We ran ωB97M-V/SMD//B3LYP-D4 on TS2 of aqueous Si-N scission by OH⁻ (silicon nitride modeled as the cluster Si(NHSiH3)3-NH2) (3 further explicit waters, etchant at 1 mol/L, associative path; at this point: H transfer) and found that its Wiberg bond index of the Si–N bond to the leaving group is 0.53, its IAO charge on the central Si atom is 1.69 e and its IAO charge on the leaving N is -0.90 e.

We ran transition-state theory on rev-vdW-DF2//r2SCAN+rVV10 on isopropoxodimethylaluminium adsorbed on a full inhibitor layer of butanethiol (bound by BuSH → C4H9* + S* + ½ H2; 2.7 per nm²), less one molecule per cell, on bare W(110) (1.48 nm² cell) (remark: not checked against measurements; with estimated vibrations) and found that its Arrhenius E_des for intact molecular desorption at 250 °C is 2.07 eV, its lg(k_des/s⁻¹), molecular desorption, T = 150 °C is -4.8, its lg(k_des/s⁻¹), molecular desorption, T = 250 °C is 0.0 and its lg(k_des/s⁻¹), molecular desorption, T = 350 °C is 3.2.

We ran ωB97M-V//ωB97X-D3(BJ) on the unimolecular decomposition InF2Br⁻ → Br + InF2⁻ in vacuum (remark: not checked against measurements) and found that its energy change on dissociation at 0 K is 2.34 eV.

When halite-type AlN with boron replacing 16.7% of the host cations (fully relaxed Al40B8N48 supercell, one special quasi-random structure) is calculated with DFT (PBEsol) (remark: the same calculation in r2SCAN+rVV10 missed its lab check), the energy above the wurtzite phase is 366.5 meV per formula unit.

When a Ga atom (neighbours O at 1.84, 1.86 and 1.88 Å; H at 1.58 Å; nearest metal Ga at 3.22 Å; 1.58 Å from the defect) at an O vacancy holding one H (charge -1; as H on metal; the missing O was bonded to 2 In and 1 Ga; nearest metals Ga at 1.6 Å, In at 2.3 Å, Ga at 3.3 Å, In at 3.6 Å and In at 3.7 Å) in amorphous InGaZnO4 of low density (4.75 g/cm³) is calculated with HSE06 on r2SCAN geometries (remark: such values missed their lab check; a learned potential made the glass; metals trap two of the electrons, and in HSE06 such forms are almost never as stable as charge +1), the ⁷¹Ga quadrupolar coupling constant C_Q is -9.9 MHz and the η (EFG) is 0.72.

We ran scalar-relativistic CCSD(T) on a single gas-phase pair of neutral Ge and Rb atoms (lowest-energy state found, with respect to the isolated atoms) (remark: not checked against measurements) and found that its interatomic potential at 0.9 Å is 221.8 eV, its interatomic potential at 1 Å is 145.8 eV, its interatomic potential at 1.1 Å is 98.26 eV, its interatomic potential at 1.2 Å is 66.94 eV, its interatomic potential at 1.3 Å is 45.84 eV and its interatomic potential at 1.4 Å is 31.55 eV.

We ran CCSD(T)//PBE0-D3(BJ) on the gas-phase reaction SiH3(OSiH3) → SiH3 + OSiH3 (remark: not checked against measurements) and found that its BDE at 298 K is 537.5 kJ mol⁻¹.

When gaseous MoOS⁺ (doublet, cation of: oxosulfidomolybdenum) is calculated with ωB97X-D3(BJ), the Mo-O internuclear distance is 1.629 Å, the Mo-S internuclear distance is 2.060 Å and the angle subtended at Mo by O and S is 106 degrees.

We ran ωB97M-V//ωB97X-D3(BJ) on gaseous ZrCl4(SMe2) (name: tetrachloro(dimethyl sulfide)zirconium) (remark: not checked against measurements) and found that its vertical IP is 10.00 eV, its adiabatic ionisation potential (AIP) for forming the cation as weakly bound fragments is 8.97 eV, its vertical electron affinity (VEA) is 0.99 eV, its EA_ad is 1.46 eV and its VDE of the anion is 1.79 eV.

We ran r2SCAN-D4/SMD//B3LYP-D4 on the Sn-O bond-breaking step in wet etching of a tin-oxo resist by aqueous HF (cluster model Sn(CH3)(OH)2-OSn(OH)2CH3) (microsolvated by 3 extra waters, 1 mol/L etchant, metal binds the entering ligand first) (remark: this method missed its lab check; includes the metal's uptake of water; the metal may hold too few waters; forms with a further bridge, which can be much lower, were left out) and found that its ΔG(separated reactants → reactant complex) at 25 °C is -12.9 kJ mol⁻¹, its ΔG_TS1 relative to the sum of the isolated reactants (Sn–F bond making, T = 25 °C) is -12.7 kJ mol⁻¹, its ΔG of the first intermediate (bond unbroken, new non-aqua ligand on the metal) vs. separated reactants at 25 °C is -46.9 kJ mol⁻¹, its relative Gibbs energy of TS2 (2 H transfers, 25 °C, separated reactants = 0) is -12.9 kJ mol⁻¹, its relative free energy of the bond-intact second intermediate bearing a new non-aqua ligand on the metal (25 °C, sum of isolated reactants set to zero) is -51.0 kJ mol⁻¹ and its relative free energy of TS3 (3 H transfers, 25 °C, isolated reactants = 0) is -19.0 kJ mol⁻¹.

When a Pca2_1 Hf0.5Zr0.5O2 (001) slab in vacuum (6 cation layers) (polar axis c, Hf and Zr in alternate planes, 1×2 cell, with 2 × (OH⁻ added on the positive face and H⁺ added on the negative face), doped with 1 Si for Hf per 53 Å² cell, dopants in the outermost cation layer at the polarization's negative face) is calculated with LDA on r2SCAN+rVV10 geometries (remark: not checked against measurements; includes a lasting rearrangement of the host), the energy to dissolve Si, consuming low cristobalite and producing monoclinic HfO2 is -0.733 eV per Si.

When the SiCl4/NiSi(010) adsorption system, bare substrate, Pnma axes with b < a and b < c (molecularly adsorbed at 0.89 per nm²) is calculated with r2SCAN+rVV10 (remark: the thin slab distorts; the surface is metastable, as it has a lower form; at best metastable, as a reacted form is lower in r2SCAN+rVV10), the substrate deformation energy E_def,sub is 0.29 eV, the molecular deformation energy on adsorption is 4.27 eV, the interaction energy (E_int) of the distorted fragments, adsorbate and surface is -5.96 eV, the nonlocal dispersion contribution to the adsorption energy is -0.57 eV, the change in vibrational zero-point energy (ZPE) due to adsorption is -0.01 eV and the highest harmonic vibrational frequency of the adsorbate is 572 1/cm.